Calculated properties

## the reaction AlH3* → AlH2* + H* on Al-terminated RuAl(100)
harmonic transition-state theory on r2SCAN+rVV10//rev-vdW-DF2 results
remark: the same calculation in rev-vdW-DF2 missed its lab check on barriers
lg(k$_{fwd}$/s⁻¹) at 200 °C: 2.2
lg(k$_{fwd}$/s⁻¹) at 300 °C: 4.1
lg(k$_{fwd}$/s⁻¹) at 400 °C: 5.5
log₁₀(k_−1/s⁻¹), reverse step, per site with θ = 1 for each reacting adsorbate, T = 300 °C: 9.4
log10 of the fraction of gas-phase collisions with the surface that lead to reaction at 300 °C: 0.0

## CCHCHC* → CCHCC* + H* on Co(0001)
harmonic transition-state theory on RPBE//rev-vdW-DF2 results
lg(k$_{fwd}$/s⁻¹) at 200 °C: -0.7
lg(k$_{fwd}$/s⁻¹) at 300 °C: 1.7
lg(k$_{fwd}$/s⁻¹) at 400 °C: 3.4
log₁₀(k_−1/s⁻¹), reverse step, per site with θ = 1 for each reacting adsorbate, T = 300 °C: 4.2

## surface step CH$_2$C* + O* → CHC* + OH* on the (10$\bar{1}$1) face of ruthenium
harmonic transition-state theory on RPBE//rev-vdW-DF2 results
200 °C forward rate constant per site at unit coverages, log10(k/s⁻¹): -0.3
300 °C forward rate constant per site at unit coverages, log10(k/s⁻¹): 2.1
400 °C forward rate constant per site at unit coverages, log10(k/s⁻¹): 3.7
log₁₀(k_−1/s⁻¹), reverse step, per site with θ = 1 for each reacting adsorbate, T = 300 °C: 5.0

## the reaction CNH2* → NH2* + C* on Al/Ir-terminated IrAl(110)
harmonic transition-state theory on r2SCAN+rVV10//rev-vdW-DF2 results
remark: the same calculation in rev-vdW-DF2 missed its lab check on barriers; the surface itself rearranges
lg(k$_{fwd}$/s⁻¹) at 200 °C: -5.6
lg(k$_{fwd}$/s⁻¹) at 300 °C: -2.3
lg(k$_{fwd}$/s⁻¹) at 400 °C: 0.0
log₁₀(k_−1/s⁻¹), reverse step, per site with θ = 1 for each reacting adsorbate, T = 300 °C: 5.9

## *Mo(NH)F → *Mo(HF)N on β-Mo$_2$N(001) (Mo/N termination)
harmonic transition-state theory on r2SCAN+rVV10//rev-vdW-DF2 results
remark: the same calculation in rev-vdW-DF2 missed its lab check on barriers; the barrier may be far too high, as the path may not begin at the reactant's lowest pose
lg(k$_{fwd}$/s⁻¹) at 200 °C: -11.9
lg(k$_{fwd}$/s⁻¹) at 300 °C: -7.5
lg(k$_{fwd}$/s⁻¹) at 400 °C: -4.4
log10 k$_b$(300 °C) in s⁻¹, backward reaction: 10.0

## the reaction Mo(N(CH3)2)4* → Mo(N(CH3)2)3* + N(CH3)2* on Si-terminated tetragonal MoSi2(112) precovered with 3.6 N(CH3)2 per nm², 1.65 nm² cell
harmonic transition-state theory on RPBE//rev-vdW-DF2 results
remark: DFT didn't follow the whole path; may be too fast, as any rise to the separated fragments isn't counted; the reactant is unbound in this method, so this means little
lg(k$_{fwd}$/s⁻¹) at 200 °C: -68.1
lg(k$_{fwd}$/s⁻¹) at 300 °C: -55.2
lg(k$_{fwd}$/s⁻¹) at 400 °C: -46.2

## surface step CHC(CF$_3$)O* + O* → CC(CF$_3$)O* + OH* on the (111) face of iridium
harmonic transition-state theory on optB88-vdW//rev-vdW-DF2 results
remark: the same calculation in rev-vdW-DF2 missed its lab check on barriers
200 °C forward rate constant per site at unit coverages, log10(k/s⁻¹): -2.2
300 °C forward rate constant per site at unit coverages, log10(k/s⁻¹): 0.5
400 °C forward rate constant per site at unit coverages, log10(k/s⁻¹): 2.4
log₁₀(k_−1/s⁻¹), reverse step, per site with θ = 1 for each reacting adsorbate, T = 300 °C: 3.8

## Ta(NH$_3$)Cl* → Ta(NH$_3$)* + Cl* on the N-terminated ε-TaN(10$\bar{1}$1) surface
harmonic transition-state theory on optB88-vdW//rev-vdW-DF2 results
remark: the same calculation in rev-vdW-DF2 missed its lab check on barriers
lg(k$_{fwd}$/s⁻¹) at 200 °C: 6.2
lg(k$_{fwd}$/s⁻¹) at 300 °C: 7.3
lg(k$_{fwd}$/s⁻¹) at 400 °C: 8.1
log₁₀(k_−1/s⁻¹), reverse step, per site with θ = 1 for each reacting adsorbate, T = 300 °C: 8.1

## decomposition of surface-bound Nb(CH$_3$)Cl$_2$ to surface-bound NbCl$_2$ and CH$_3$ on silicon-terminated NbSi$_2$(10$\bar{1}$2)
harmonic transition-state theory on optB88-vdW//rev-vdW-DF2 results
remark: the same calculation in rev-vdW-DF2 missed its lab check on barriers; the surface itself rearranges
lg(k$_{fwd}$/s⁻¹) at 200 °C: 5.8
lg(k$_{fwd}$/s⁻¹) at 300 °C: 7.1
lg(k$_{fwd}$/s⁻¹) at 400 °C: 8.0
log₁₀(k_−1/s⁻¹), reverse step, per site with θ = 1 for each reacting adsorbate, T = 300 °C: 3.9

## CH$_3$F* → CH$_3$* + F* on Mo(321)
harmonic transition-state theory on RPBE//rev-vdW-DF2 results
lg(k$_{fwd}$/s⁻¹) at 200 °C: 6.9
lg(k$_{fwd}$/s⁻¹) at 300 °C: 7.7
lg(k$_{fwd}$/s⁻¹) at 400 °C: 8.3
log₁₀(k_−1/s⁻¹), reverse step, per site with θ = 1 for each reacting adsorbate, T = 300 °C: -16.5
log10 of the fraction of gas-phase collisions with the surface that lead to reaction at 300 °C: -6.7

## the reaction AlCl2I* → AlCl2* + I* on Al-terminated Al3Ta(110)
harmonic transition-state theory on optB88-vdW//rev-vdW-DF2 results
remark: the same calculation in rev-vdW-DF2 missed its lab check on barriers
lg(k$_{fwd}$/s⁻¹) at 200 °C: 8.4
lg(k$_{fwd}$/s⁻¹) at 300 °C: 9.2
lg(k$_{fwd}$/s⁻¹) at 400 °C: 9.8
log₁₀(k_−1/s⁻¹), reverse step, per site with θ = 1 for each reacting adsorbate, T = 300 °C: 11.5
log10 of the fraction of gas-phase collisions with the surface that lead to reaction at 300 °C: 0.0

## surface reaction Si$_2$H$_6$* + Cl* → SiH$_3$SiH$_2$* + HCl* on the Si-terminated Mo$_3$Si(110) surface
harmonic transition-state theory on RPBE//rev-vdW-DF2 results
remark: an adsorbate has partly split
200 °C forward rate constant per site at unit coverages, log10(k/s⁻¹): 7.7
300 °C forward rate constant per site at unit coverages, log10(k/s⁻¹): 8.6
400 °C forward rate constant per site at unit coverages, log10(k/s⁻¹): 9.2
log₁₀(k_−1/s⁻¹), reverse step, per site with θ = 1 for each reacting adsorbate, T = 300 °C: 11.2

## the reaction SiHOC(CH3)(CHC(CH3)(O))* → SiOC(CH3)(CHC(CH3)(O))* + H* on Si-terminated NiSi2(111)
harmonic transition-state theory on RPBE//rev-vdW-DF2 results
lg(k$_{fwd}$/s⁻¹) at 200 °C: 6.6
lg(k$_{fwd}$/s⁻¹) at 300 °C: 7.8
lg(k$_{fwd}$/s⁻¹) at 400 °C: 8.7
log₁₀(k_−1/s⁻¹), reverse step, per site with θ = 1 for each reacting adsorbate, T = 300 °C: 8.8

## Rh(CH$_2$CHCH$_2$)$_3$* dissociation into Rh(CH$_2$CHCH$_2$)$_2$* and CH$_2$CHCH$_2$* on H-precovered Rh(111) (5.1 H/nm²), A = 1.57 nm²
harmonic transition-state theory on optB88-vdW//rev-vdW-DF2 results
remark: the same calculation in rev-vdW-DF2 missed its lab check on clean surfaces' barriers; only an estimate, as no saddle converged; may be too fast, as any rise to the separated fragments isn't counted
lg(k$_{fwd}$/s⁻¹) at 200 °C: 10.4
lg(k$_{fwd}$/s⁻¹) at 300 °C: 10.9
lg(k$_{fwd}$/s⁻¹) at 400 °C: 11.3

## HCHO_ads → HCO_ads + H_ads on aluminum-terminated Al$_3$Ti(110)
harmonic transition-state theory on RPBE//rev-vdW-DF2 results
lg(k$_{fwd}$/s⁻¹) at 200 °C: 5.5
lg(k$_{fwd}$/s⁻¹) at 300 °C: 6.9
lg(k$_{fwd}$/s⁻¹) at 400 °C: 7.9
log₁₀(k_−1/s⁻¹), reverse step, per site with θ = 1 for each reacting adsorbate, T = 300 °C: 10.2
log10 of the fraction of gas-phase collisions with the surface that lead to reaction at 300 °C: -3.9

## the reaction cyclo[C(CHCH2)CHCHCHCH]* → cyclo[C(CCH2)CHCHCHCH]* + H* on Ni-terminated δ-Ni2Si(100) (axes b < a < c)
harmonic transition-state theory on rev-vdW-DF2 results
remark: this method missed its lab check on barriers
lg(k$_{fwd}$/s⁻¹) at 200 °C: 2.6
lg(k$_{fwd}$/s⁻¹) at 300 °C: 4.4
lg(k$_{fwd}$/s⁻¹) at 400 °C: 5.7
log₁₀(k_−1/s⁻¹), reverse step, per site with θ = 1 for each reacting adsorbate, T = 300 °C: 11.1

## reaction Al(dmap)Cl2* → AlCl2* + dmap* on Al-terminated θ-CuAl2(001), dmap: 1-dimethylamino-2-propoxide
harmonic transition-state theory on optB88-vdW//rev-vdW-DF2 results
remark: the same calculation in rev-vdW-DF2 missed its lab check on barriers
lg(k$_{fwd}$/s⁻¹) at 200 °C: -3.3
lg(k$_{fwd}$/s⁻¹) at 300 °C: -0.3
lg(k$_{fwd}$/s⁻¹) at 400 °C: 1.8
log₁₀(k_−1/s⁻¹), reverse step, per site with θ = 1 for each reacting adsorbate, T = 300 °C: 1.5
log10 of the fraction of gas-phase collisions with the surface that lead to reaction at 300 °C: -1.6

## the reaction Ni(acac)* + O* → Ni* + CH3C(O)2CHC(CH3)O* on Ni(111), acac: acetylacetonate
harmonic transition-state theory on optB88-vdW//rev-vdW-DF2 results
remark: the same calculation in rev-vdW-DF2 missed its lab check on barriers; only an estimate, as no saddle converged
200 °C forward rate constant per site at unit coverages, log10(k/s⁻¹): -7.6
300 °C forward rate constant per site at unit coverages, log10(k/s⁻¹): -4.3
400 °C forward rate constant per site at unit coverages, log10(k/s⁻¹): -1.9
log₁₀(k_−1/s⁻¹), reverse step, per site with θ = 1 for each reacting adsorbate, T = 300 °C: 10.5

## elementary step HF(ads) + O(ads) → OH(ads) + F(ads) on Cu(111)
harmonic transition-state theory on optB88-vdW//rev-vdW-DF2 results
remark: the same calculation in rev-vdW-DF2 missed its lab check on barriers; a lower minimum lies just before the saddle
200 °C forward rate constant per site at unit coverages, log10(k/s⁻¹): 13.0
300 °C forward rate constant per site at unit coverages, log10(k/s⁻¹): 13.1
400 °C forward rate constant per site at unit coverages, log10(k/s⁻¹): 13.0

## SiF$_2$I$_2$(a) → SiF$_2$I(a) + I(a) step on the C49-TiSi$_2$(021) slab terminated by Si (bulk cell with a < c < b)
harmonic transition-state theory on RPBE//rev-vdW-DF2 results
remark: the reactant is unbound in this method, so this means little
lg(k$_{fwd}$/s⁻¹) at 200 °C: 8.5
lg(k$_{fwd}$/s⁻¹) at 300 °C: 9.2
lg(k$_{fwd}$/s⁻¹) at 400 °C: 9.7

## scission of surface-bound Al(CH$_3$)$_3$ into surface-bound Al(CH$_3$)$_2$ and CH$_3$ on the Al/Co termination of CoAl(110)
harmonic transition-state theory on rev-vdW-DF2 results
remark: this method missed its lab check on barriers; it probably has a faster way to split; DFT didn't follow the whole path
lg(k$_{fwd}$/s⁻¹) at 200 °C: 11.9
lg(k$_{fwd}$/s⁻¹) at 300 °C: 12.0
lg(k$_{fwd}$/s⁻¹) at 400 °C: 12.0
log₁₀(k_−1/s⁻¹), reverse step, per site with θ = 1 for each reacting adsorbate, T = 300 °C: 5.1
log10 of the fraction of gas-phase collisions with the surface that lead to reaction at 300 °C: 0.0

## SiI$_3$OCH$_3$_ads → SiI$_2$OCH$_3$_ads + I_ads on silicon-terminated TaSi$_2$(10$\bar{1}$2)
harmonic transition-state theory on r2SCAN+rVV10//rev-vdW-DF2 results
remark: the same calculation in rev-vdW-DF2 missed its lab check on barriers
lg(k$_{fwd}$/s⁻¹) at 200 °C: 9.4
lg(k$_{fwd}$/s⁻¹) at 300 °C: 10.0
lg(k$_{fwd}$/s⁻¹) at 400 °C: 10.4
log10 of the fraction of gas-phase collisions with the surface that lead to reaction at 300 °C: -2.4

## the reaction Si3H8* → SiH3SiH2* + SiH3* on Ni/Si-terminated NiSi(111)
harmonic transition-state theory on rev-vdW-DF2 results
remark: this method missed its lab check on barriers
lg(k$_{fwd}$/s⁻¹) at 200 °C: 6.1
lg(k$_{fwd}$/s⁻¹) at 300 °C: 6.9
lg(k$_{fwd}$/s⁻¹) at 400 °C: 7.5
log₁₀(k_−1/s⁻¹), reverse step, per site with θ = 1 for each reacting adsorbate, T = 300 °C: -5.4
log10 of the fraction of gas-phase collisions with the surface that lead to reaction at 300 °C: -4.6

## C2* → 2 C* on the Al/Sc-terminated Al$_3$Sc(111) surface
harmonic transition-state theory on RPBE//rev-vdW-DF2 results
remark: the surface itself rearranges
lg(k$_{fwd}$/s⁻¹) at 200 °C: -1.8
lg(k$_{fwd}$/s⁻¹) at 300 °C: 0.8
lg(k$_{fwd}$/s⁻¹) at 400 °C: 2.7

## *CCN → *CN + *C on RhSi(011) (MnP type, Si-terminated, cell axes b < a < c)
harmonic transition-state theory on rev-vdW-DF2 results
remark: this method missed its lab check on barriers
lg(k$_{fwd}$/s⁻¹) at 200 °C: -6.9
lg(k$_{fwd}$/s⁻¹) at 300 °C: -3.5
lg(k$_{fwd}$/s⁻¹) at 400 °C: -1.0
log₁₀(k_−1/s⁻¹), reverse step, per site with θ = 1 for each reacting adsorbate, T = 300 °C: 1.1

## the reaction HI* + O* → OH* + I* on Si-terminated tetragonal WSi2(112)
harmonic transition-state theory on rev-vdW-DF2 results
remark: this method missed its lab check on barriers; the surface itself rearranges
200 °C forward rate constant per site at unit coverages, log10(k/s⁻¹): 12.3
300 °C forward rate constant per site at unit coverages, log10(k/s⁻¹): 12.3
400 °C forward rate constant per site at unit coverages, log10(k/s⁻¹): 12.2
log₁₀(k_−1/s⁻¹), reverse step, per site with θ = 1 for each reacting adsorbate, T = 300 °C: -1.7